Computed values

When Ba₄Sr₃O₂(O₂)₅ (space group I4/mmm) is calculated with HSE06, the heat of formation is -2.00 eV/atom. We ran r²SCAN on Hf₅Ta₃W₄C₁₂ (space group C2/m) and found that its heat of formation is -0.66 eV/atom.